DFT results

monoclinic HfO2 in P21/c, La on Hf's site next to Sn on Hf's site, charge 0, spin 1/2, about C1 symmetry, nucleus: O with 1 Sn at 2.00 Å, 1 Hf at 2.09 Å, 1 O at 2.14 Å and 1 La at 2.41 Å, 2.14 Å from the atom with the most spin / PBEsol on HSE06 geometries / isotropic hyperfine parameter a for ¹⁷O: -35.9 MHz / anisotropic part b of the ¹⁷O hyperfine interaction (A∥ = a_iso + 2b): -56.3 MHz / ¹⁷O quadrupolar coupling constant CQ: 5.52 MHz / site spin magnetisation (Voronoi-cell integration): 0.353 electrons
amorphous Ga-Zn oxide (Ga:Zn = 2:1), O atom (bonded to 2 Ga and 2 Zn; to 2 Ga and 1 Zn without the defect; 3.47 Å from the defect) at interstitial H (charge +1; as a hydroxyl; nearest metals Ga at 2.3 Å, Ga at 2.4 Å, Ga at 2.6 Å, Zn at 2.6 Å and Zn at 3.0 Å) / HSE06 on r2SCAN geometries (remark: such values missed their lab check; a learned potential made the glass) / ¹⁷O quadrupolar coupling constant C_Q: -3.28 MHz
amorphous In-Ga-Zn oxide (In:Ga:Zn = 2:3:1), In atom (bonded to 5 O at 2.09 to 2.29 Å), defect-free, quenched sample 7 / LAK on r2SCAN geometries (remark: such values missed their lab check, which had only other elements; a learned potential made the glass) / ¹¹⁵In quadrupolar coupling constant C_Q: -130 MHz
BN in F-43m, primary knock-on nitrogen atom, 4-fold coordinated by B, 184 atoms in the cell, 0 K, knock-on direction ≈3° from [-1-1-1] and 3° from an outward bond vector, B atom 1.6 Å ahead and 0.1 Å off that line, one run with recoil energy 97.2 eV / r2SCAN molecular dynamics / potential energy increase ΔU with respect to the ideal lattice after 2.48 fs: 41.16 eV / potential energy increase ΔU with respect to the ideal lattice after 3.53 fs: 41.01 eV / potential energy increase ΔU with respect to the ideal lattice after 5.2 fs: 20.87 eV / potential energy increase ΔU with respect to the ideal lattice after 7.71 fs: 28.46 eV / potential energy increase ΔU with respect to the ideal lattice after 11.39 fs: 29.13 eV / potential energy increase ΔU with respect to the ideal lattice after 17.09 fs: 38.94 eV
ordered Hf0.5Zr0.5O2 in Pc, substitutional F impurity at the O site complexed with a substitutional La impurity at the Zr site (F_O–La_Zr), polar orthorhombic phase, Hf and Zr in alternate (001) planes, charge 0, on the O site with 2 Zr at 2.04 to 2.16 Å and 1 Hf at 2.13 Å, atom: F with 1 Hf at 2.11 Å, 1 Zr at 2.21 Å, 1 La at 2.27 Å and 4 O at 2.33 to 2.70 Å, part of the defect / PBEsol ΔSCF on r2SCAN geometries (remark: such values missed their lab check, which had only other elements) / F 1s XPS chemical shift vs. F on the O site (q = +1): -0.02 eV
the aqueous cleavage of the Si-Ge bond of Si(OH)3-Ge(GeH3)3 (a cluster model of SiGe) by HF, 3 further explicit waters, etchant at 1 mol/L, associative path / LC-ωPBE-D3(BJ)/SMD//B3LYP-D4 (remark: this method missed its lab check) / G_rel of the reactant complex (RC) at 25 °C, with the infinitely separated reactants set to zero: 12.9 kJ mol⁻¹ / ΔG‡(TS1) relative to separated reactants (Si–F formation + 2 H transfers, 25 °C): 51.1 kJ mol⁻¹ / ΔG of the first intermediate (adduct) vs. separated reactants at 25 °C: 47.4 kJ mol⁻¹ / Gibbs free energy change ΔG on going from the separated reactants to the second TS (Si–Ge scission) at 25 °C: 64.7 kJ mol⁻¹ / ΔG(IM2) relative to isolated reactants (bond cleaved, new group on central atom, T = 25 °C): 48.6 kJ mol⁻¹ / relative Gibbs energy of the third transition state (hydrogen transfer, 25 °C, separated reactants = 0): 42.8 kJ mol⁻¹
reaction Hf(MeCp)2(CH3)* → Hf(MeCp)(CH3)* + (MeCp)* on Hf/N-terminated HfN(100) / optB88-vdW//rev-vdW-DF2 (remark: this method puts whole depositions too far uphill) / reaction energy for separately adsorbed reactants and products: -0.69 eV
beta-Ga2O3, substitutional Be impurity at the Ga site complexed with a substitutional F impurity at the O site (Be_Ga–F_O), ground-state structure at each charge state q / DD-r2SCAN (remark: the supercell may bias an open shell's anisotropy; not checked against measurements) / dΔE_f/dε for (001) in-plane biaxial strain (positive in tension), q = +1, εF = 0 at the VBM: 51 meV/% / dE_f/dε (uniaxial stress ∥ [100], tensile ε > 0, q = +1, EF = E_VBM): -3 meV/%
HfSiO4 in I41/amd, P on Si's site next to Si on Hf's site, charge -1 / r2SCAN (remark: such values missed their lab check) / initial-state O 1s core-level binding energy shift relative to the pristine crystal for an atom 0.8 Å from the defect center: -0.40 eV / initial-state O 1s core-level binding energy shift relative to the pristine crystal for an atom 2.4 Å from the defect center: -0.97 eV / initial-state O 1s core-level binding energy shift relative to the pristine crystal for an atom 2.6 Å from the defect center: -1.29 eV / initial-state ΔBE(O 1s) w.r.t. perfect crystal (one atom at r = 2.8 Å from defect center, 3rd highest value of 3 site types at this r): -0.90 eV / initial-state O 1s core-level binding energy shift relative to the pristine crystal for an atom 2.8 Å from the defect center (2nd highest value among 3 inequivalent site types at that distance): -0.22 eV / initial-state O 1s core-level binding-energy shift relative to the perfect crystal (single atom 2.8 Å from the defect center, highest value among 3 inequivalent sites at that distance): 0.60 eV
m-ZrO2, substitutional Hf impurity at the Zr site (Hf_Zr) / DD-RSH-CAM (remark: a further charge may be stable) / single stable charge state of the dopant: 0.00 e
diamond(110):H, reaction NH2(g) + H* → NH3(g) (abstraction by a radical) at a surface C atom, A = 1.07 nm² per surface cell / transition-state theory on HSE06-D3(BJ)//r2SCAN+rVV10 (remark: r2SCAN+rVV10 missed its lab check on barriers) / log10 of the number of barrier crossings per second per free site from the gas at 1 Torr, 700 °C: 3.4 / log10 of the number of barrier crossings per second per free site from the gas at 1 Torr, 900 °C: 3.5 / log10 of the number of barrier crossings per second per free site from the gas at 1 Torr, 1100 °C: 3.7
wet-etch step in which OH⁻, with N(CH3)4⁺ present, breaks the Si-Si bond of SiH-Si at a corner of a ten-atom silicon cluster terminated by H (cluster model of the (111) Si face), in aqueous solution, with 3 extra water molecules treated explicitly, 1 mol L⁻¹ preassembled etchant, via an associative pathway / ωB97M-V/C-PCM//B3LYP-D4 (remark: this method missed its lab check) / G_rel of the reactant complex (RC) at 25 °C, with the infinitely separated reactants set to zero: 39.4 kJ mol⁻¹ / G(TS1) − G(separated reactants) for Si–O formation at 25 °C: 44.9 kJ mol⁻¹ / ΔG of the first intermediate (adduct) vs. separated reactants at 25 °C: 19.1 kJ mol⁻¹ / ΔG(IM2) relative to isolated reactants (bond cleaved, new group on central atom, T = 25 °C): 11.0 kJ mol⁻¹ / relative Gibbs energy of the third transition state (hydrogen transfer, 25 °C, separated reactants = 0): 42.4 kJ mol⁻¹ / G_rel of the product complex (25 °C, reference: infinitely separated reactants): -54.0 kJ mol⁻¹
amorphous form of InGaZnO4, 12 non-hydroxyl O atoms (those within 4 Å of the defect) at interstitial H (charge +1; as a hydroxyl; nearest metals Ga at 2.5 Å, Ga at 2.5 Å, In at 2.8 Å, In at 2.8 Å and Ga at 3.2 Å) / r2SCAN (remark: not checked against measurements; a learned potential made the glass; includes a lasting rearrangement of the glass; without the cell's charged background, about 0.2 eV higher per unit of positive charge) / site-averaged initial-state O 1s CLBE shift relative to the same sites without the defect: -0.05 eV
reaction RhCp(CO)* → Rh(CO)* + (Cp)* on Rh(100) / harmonic transition-state theory on optB88-vdW//rev-vdW-DF2 (remark: the same calculation in rev-vdW-DF2 missed its lab check on barriers; a ligand is bound by another atom than usual; an adsorbate's ring lies on the surface, and has nearly left its metal) / decadic logarithm of the forward rate coefficient in s⁻¹ at 200 °C: 7.5 / decadic logarithm of the forward rate coefficient in s⁻¹ at 300 °C: 8.5 / decadic logarithm of the forward rate coefficient in s⁻¹ at 400 °C: 9.3
the product complex of the gas-phase protolysis Rh(Me-amd)(CO)2 + PH3 → Rh(PH2)(CO)2 + HMe-amd, singlet; HMe-amd: N,N'-dimethylacetamidine, Me-amd: N,N'-dimethylacetamidinate / ωB97M-V//ωB97X-D3(BJ) (remark: not checked against measurements) / enthalpy change from the free reactants at 298 K: -73.5 kJ mol⁻¹
α-phase AlF3(11-20), reaction Al* + F* + HI(g) → AlI* + HF(g) at a top Al atom (originally bonded to 5 F), surface area of 1.39 nm² per cell / ωB97M-V//r2SCAN+rVV10 (remark: not checked against measurements) / reaction energy of the ligand's uptake: 0.31 eV